Relaxed structures from a DFT study of these cases:
- a 2-atom Re cluster on Si(111), with one CH3 on each top Si atom
- a single Re adatom on Si(111), with one CH3 on each top Si atom
- a 3-atom Re cluster on Si(111), with one CH3 on each top Si atom
- a 4-atom Re cluster on Si(111), with one CH3 on each top Si atom
- a 5-atom Re cluster on Si(111), with one CH3 on each top Si atom
- a 6-atom Re cluster on Si(111), with one CH3 on each top Si atom

They can include metastable forms and reference structures, such as a clean host or a free molecule. Learned potentials proposed many of the starting structures, and made any amorphous part.

A slab (C9H36Re6Si54, net moment 2 μB), relaxed in r2SCAN+rVV10 with the first 27 atoms held:
105
Lattice="11.531 0 0 -5.7655 9.9861 0 0 0 29.4" pbc="T T F"
H 1.919 1.111 2
H 5.762 1.111 2
H 9.606 1.111 2
H -0.003 4.44 2
H 3.841 4.44 2
H 7.684 4.44 2
H -1.925 7.769 2
H 1.919 7.769 2
H 5.762 7.769 2
Si 1.919 1.111 3.496
Si 5.762 1.111 3.496
Si 9.606 1.111 3.496
Si -0.003 4.44 3.496
Si 3.841 4.44 3.496
Si 7.684 4.44 3.496
Si -1.925 7.769 3.496
Si 1.919 7.769 3.496
Si 5.762 7.769 3.496
Si 3.841 0.002 4.28
Si 7.684 0.002 4.28
Si 11.528 0.002 4.28
Si 1.919 3.33 4.28
Si 5.762 3.33 4.28
Si 9.606 3.33 4.28
Si -0.003 6.659 4.28
Si 3.841 6.659 4.28
Si 7.684 6.659 4.28
Si 7.681 0.004 6.642
Si 1.917 3.331 6.613
Si 5.764 3.333 6.634
Si 9.599 3.333 6.635
Si -0.009 6.664 6.634
Si 3.841 6.665 6.635
Si 7.682 6.66 6.631
Si -1.926 9.984 6.635
Si 5.758 9.985 6.634
Si -0.002 2.227 7.4
Si 3.831 2.226 7.399
Si 7.679 2.221 7.446
Si 1.914 5.545 7.399
Si -1.931 5.554 7.426
Si 5.76 5.553 7.426
Si -3.853 8.879 7.426
Si -0.006 8.882 7.446
Si 3.833 8.883 7.444
Si 0.019 2.242 9.742
Si 3.811 2.24 9.74
Si 1.914 5.523 9.74
Si 7.684 2.236 9.813
Si -1.934 5.561 9.777
Si 5.763 5.555 9.777
Si -3.857 8.878 9.777
Si -0.021 8.881 9.813
Si 3.838 8.876 9.81
Si 5.719 1.146 10.544
Si 9.644 1.136 10.544
Si 1.903 7.726 10.542
Si 1.912 1.11 10.568
Si 3.84 4.448 10.568
Si -0.017 4.451 10.569
Si 7.681 4.461 10.601
Si -1.949 7.772 10.601
Si 5.761 7.765 10.599
C 1.908 1.089 12.47
C 5.493 1.238 12.451
C 9.825 1.274 12.454
C -0.04 4.454 12.472
C 3.847 4.457 12.471
C 7.673 4.483 12.5
C 1.93 7.49 12.45
C -1.974 7.757 12.5
C 5.776 7.751 12.498
H 4.459 1.467 12.706
H -0.982 2.045 12.715
H 2.242 6.479 12.706
H 5.767 0.211 12.802
H 10.147 0.287 12.843
H 8.802 1.561 12.805
H 6.176 2.017 12.843
H 0.913 7.698 12.84
H 2.687 8.236 12.803
H 2.598 0.335 12.855
H 0.921 0.845 12.862
H 2.198 2.055 12.888
H 0.652 3.72 12.887
H 4.546 3.72 12.867
H 8.28 3.684 12.931
H -1.038 4.229 12.851
H 2.862 4.229 12.882
H 6.665 4.362 12.899
H 0.239 5.43 12.87
H 4.156 5.43 12.857
H 8.065 5.427 12.882
H -1.379 6.935 12.902
H 6.401 6.942 12.879
H -2.99 7.641 12.878
H 4.78 7.617 12.925
H -1.571 8.676 12.932
H 6.168 8.685 12.903
Re 6.471 0.725 14.684
Re 8.889 0.677 14.684
Re 1.873 8.593 14.681
Re 7.702 1.394 16.669
Re 0.674 9.319 16.665
Re 3.091 9.256 16.665

A slab (C9H36Re6Si54, net moment 1.9 μB), relaxed in r2SCAN+rVV10 with the first 27 atoms held:
105
Lattice="11.531 0 0 -5.7655 9.9861 0 0 0 29.4" pbc="T T F"
H 1.919 1.111 2
H 5.762 1.111 2
H 9.606 1.111 2
H -0.003 4.44 2
H 3.841 4.44 2
H 7.684 4.44 2
H -1.925 7.769 2
H 1.919 7.769 2
H 5.762 7.769 2
Si 1.919 1.111 3.496
Si 5.762 1.111 3.496
Si 9.606 1.111 3.496
Si -0.003 4.44 3.496
Si 3.841 4.44 3.496
Si 7.684 4.44 3.496
Si -1.925 7.769 3.496
Si 1.919 7.769 3.496
Si 5.762 7.769 3.496
Si 3.841 0.002 4.28
Si 7.684 0.002 4.28
Si 11.528 0.002 4.28
Si 1.919 3.33 4.28
Si 5.762 3.33 4.28
Si 9.606 3.33 4.28
Si -0.003 6.659 4.28
Si 3.841 6.659 4.28
Si 7.684 6.659 4.28
Si 3.836 0.002 6.626
Si 7.682 0.011 6.636
Si 1.92 3.335 6.616
Si 5.774 3.327 6.636
Si 9.599 3.321 6.636
Si -3.842 6.662 6.626
Si 0.002 6.656 6.616
Si 3.837 6.655 6.616
Si 5.765 9.982 6.626
Si 0.004 2.219 7.389
Si 3.839 2.227 7.391
Si -1.916 5.547 7.391
Si 1.92 5.549 7.402
Si 5.761 5.554 7.39
Si -3.846 8.877 7.42
Si -0.006 8.873 7.389
Si 3.836 8.871 7.39
Si 7.685 2.22 7.479
Si 0.025 2.231 9.729
Si 3.822 2.235 9.732
Si 1.921 5.548 9.746
Si -1.898 5.559 9.732
Si 5.743 5.565 9.73
Si -0.004 8.849 9.729
Si 3.84 8.851 9.731
Si -3.844 8.877 9.775
Si 7.687 2.22 9.876
Si 5.713 1.077 10.497
Si 9.663 1.08 10.496
Si 0.008 4.435 10.547
Si 3.842 4.447 10.547
Si 7.686 4.501 10.498
Si 1.915 7.762 10.547
Si 1.927 1.114 10.557
Si -1.921 7.761 10.557
Si 5.759 7.77 10.557
C 9.888 0.918 12.393
C 5.458 0.962 12.395
C 0.071 4.383 12.444
C 3.853 4.528 12.444
C 7.711 4.775 12.395
C 1.837 7.734 12.444
C 1.975 1.155 12.468
C -1.911 7.696 12.468
C 5.695 7.791 12.468
H 10.739 0.278 12.617
H 4.476 0.549 12.616
H 7.833 5.833 12.62
H 6.261 0.3 12.79
H 8.947 0.438 12.75
H 10.055 1.945 12.787
H 2.594 1.98 12.826
H 5.516 2.017 12.754
H 0.811 3.651 12.771
H 8.6 4.205 12.755
H 6.74 4.4 12.787
H 4.113 5.535 12.771
H -1.505 6.748 12.825
H 0.832 7.458 12.768
H 4.671 7.921 12.823
H 2.39 0.23 12.873
H 0.985 1.285 12.904
H 4.576 3.852 12.909
H -0.876 4.095 12.907
H 2.873 4.294 12.861
H 0.36 5.347 12.864
H 6.07 6.866 12.905
H 2.526 7.001 12.865
H -2.921 7.796 12.871
H -1.307 8.489 12.907
H 6.293 8.609 12.876
H 2.06 8.698 12.909
Re 6.476 1.52 14.566
Re 8.894 1.52 14.562
Re 7.686 3.611 14.564
Re 7.69 0.82 16.548
Re 6.478 2.911 16.55
Re 8.893 2.916 16.55

A slab (C9H36Re6Si54, net moment 1.7 μB), relaxed in PBEsol with the first 27 atoms held:
105
Lattice="11.531 0 0 -5.7655 9.9861 0 0 0 29.4" pbc="T T F"
H 1.919 1.111 2
H 5.762 1.111 2
H 9.606 1.111 2
H -0.003 4.44 2
H 3.841 4.44 2
H 7.684 4.44 2
H -1.925 7.769 2
H 1.919 7.769 2
H 5.762 7.769 2
Si 1.919 1.111 3.496
Si 5.762 1.111 3.496
Si 9.606 1.111 3.496
Si -0.003 4.44 3.496
Si 3.841 4.44 3.496
Si 7.684 4.44 3.496
Si -1.925 7.769 3.496
Si 1.919 7.769 3.496
Si 5.762 7.769 3.496
Si 3.841 0.002 4.28
Si 7.684 0.002 4.28
Si 11.528 0.002 4.28
Si 1.919 3.33 4.28
Si 5.762 3.33 4.28
Si 9.606 3.33 4.28
Si -0.003 6.659 4.28
Si 3.841 6.659 4.28
Si 7.684 6.659 4.28
Si 3.836 0.004 6.624
Si 7.681 0.012 6.633
Si 1.918 3.336 6.616
Si 5.773 3.328 6.633
Si 9.599 3.322 6.633
Si -3.842 6.662 6.624
Si 0.003 6.657 6.616
Si 3.836 6.655 6.616
Si 5.763 9.982 6.624
Si 0.002 2.219 7.381
Si 3.838 2.229 7.382
Si -1.917 5.548 7.382
Si 1.919 5.549 7.396
Si 5.762 5.554 7.381
Si -3.847 8.878 7.404
Si -0.007 8.875 7.381
Si 3.835 8.872 7.382
Si 7.684 2.221 7.466
Si 0.025 2.233 9.721
Si 3.817 2.238 9.722
Si 1.919 5.55 9.739
Si -1.897 5.562 9.722
Si 5.738 5.567 9.721
Si -0.005 8.848 9.72
Si 3.838 8.849 9.722
Si -3.846 8.878 9.752
Si 7.685 2.221 9.854
Si 1.924 1.11 10.539
Si 5.71 1.08 10.476
Si 9.659 1.081 10.478
Si 0.005 4.437 10.538
Si 3.84 4.448 10.538
Si 7.685 4.501 10.477
Si -1.928 7.766 10.538
Si 1.913 7.763 10.538
Si 5.762 7.773 10.539
C 9.846 0.927 12.392
C 5.482 0.994 12.391
C 1.967 1.139 12.449
C 0.073 4.386 12.436
C 3.851 4.531 12.436
C 7.726 4.739 12.391
C -1.924 7.713 12.448
C 1.835 7.732 12.436
C 5.715 7.796 12.449
H 10.684 0.257 12.633
H 4.483 0.602 12.63
H 7.884 5.8 12.633
H 8.861 0.471 12.712
H 5.578 2.076 12.71
H 8.616 4.116 12.709
H 2.438 0.226 12.848
H 6.3 0.313 12.764
H 2.54 2.004 12.817
H 10.028 1.975 12.766
H 0.85 3.675 12.759
H 6.727 4.369 12.764
H 4.079 5.559 12.76
H -1.46 6.785 12.816
H 0.83 7.416 12.759
H -2.95 7.759 12.847
H 4.679 7.86 12.817
H 6.27 8.661 12.848
H 0.959 1.205 12.885
H 4.603 3.877 12.914
H -0.869 4.062 12.914
H 2.869 4.264 12.856
H 0.333 5.37 12.855
H 6.161 6.89 12.885
H 2.556 7.014 12.856
H -1.364 8.553 12.885
H 2.026 8.709 12.914
Re 6.466 1.532 14.498
Re 8.89 1.509 14.5
Re 7.697 3.619 14.496
Re 7.674 0.832 16.491
Re 6.482 2.926 16.486
Re 8.89 2.91 16.49

A slab (C9H36Re6Si54, net moment 1.8 μB), relaxed in rev-vdW-DF2 with the first 27 atoms held:
105
Lattice="11.531 0 0 -5.7655 9.9861 0 0 0 29.4" pbc="T T F"
H 1.919 1.111 2
H 5.762 1.111 2
H 9.606 1.111 2
H -0.003 4.44 2
H 3.841 4.44 2
H 7.684 4.44 2
H -1.925 7.769 2
H 1.919 7.769 2
H 5.762 7.769 2
Si 1.919 1.111 3.496
Si 5.762 1.111 3.496
Si 9.606 1.111 3.496
Si -0.003 4.44 3.496
Si 3.841 4.44 3.496
Si 7.684 4.44 3.496
Si -1.925 7.769 3.496
Si 1.919 7.769 3.496
Si 5.762 7.769 3.496
Si 3.841 0.002 4.28
Si 7.684 0.002 4.28
Si 11.528 0.002 4.28
Si 1.919 3.33 4.28
Si 5.762 3.33 4.28
Si 9.606 3.33 4.28
Si -0.003 6.659 4.28
Si 3.841 6.659 4.28
Si 7.684 6.659 4.28
Si 3.836 0.003 6.635
Si 7.682 0.01 6.644
Si 1.918 3.336 6.627
Si 5.771 3.328 6.644
Si 9.6 3.324 6.644
Si -3.843 6.662 6.635
Si 0.002 6.657 6.627
Si 3.836 6.656 6.627
Si 5.764 9.983 6.635
Si 0.002 2.22 7.407
Si 3.838 2.227 7.409
Si -1.918 5.549 7.409
Si 1.919 5.55 7.421
Si 5.761 5.555 7.407
Si -3.847 8.878 7.432
Si -0.007 8.874 7.407
Si 3.837 8.873 7.409
Si 7.684 2.221 7.482
Si 0.023 2.233 9.757
Si 3.82 2.236 9.759
Si 1.919 5.55 9.775
Si -1.902 5.56 9.759
Si 5.739 5.566 9.757
Si -0.005 8.85 9.757
Si -3.846 8.878 9.792
Si 3.838 8.853 9.759
Si 7.684 2.221 9.878
Si 5.717 1.082 10.524
Si 9.655 1.086 10.524
Si 7.682 4.495 10.524
Si 1.923 1.112 10.585
Si 0.004 4.438 10.579
Si 3.839 4.447 10.579
Si -1.927 7.765 10.585
Si 1.914 7.764 10.579
Si 5.76 7.773 10.585
C 9.834 0.943 12.444
C 5.502 0.998 12.444
C 7.716 4.722 12.444
C 1.96 1.141 12.506
C 0.054 4.392 12.488
C 3.853 4.514 12.488
C -1.92 7.718 12.505
C 1.848 7.744 12.488
C 5.716 7.79 12.505
H 10.642 0.245 12.695
H 4.495 0.645 12.693
H 7.915 5.771 12.694
H 6.282 0.298 12.831
H 8.843 0.537 12.782
H 10.053 1.969 12.831
H 5.643 2.059 12.782
H 0.798 3.659 12.83
H 8.563 4.068 12.783
H 6.718 4.398 12.831
H 4.114 5.526 12.83
H 0.841 7.465 12.829
H 2.423 0.228 12.908
H 0.952 1.212 12.936
H 2.534 2.001 12.878
H 4.581 3.826 12.946
H -0.906 4.107 12.945
H 2.866 4.271 12.906
H 0.338 5.368 12.907
H -1.462 6.79 12.877
H 6.158 6.881 12.936
H 2.552 7.01 12.907
H -2.942 7.773 12.907
H 4.683 7.857 12.877
H -1.355 8.555 12.936
H 6.275 8.648 12.908
H 2.08 8.718 12.945
Re 6.46 1.521 14.669
Re 8.9 1.512 14.668
Re 7.688 3.63 14.669
Re 7.685 0.819 16.66
Re 6.469 2.92 16.661
Re 8.896 2.922 16.661
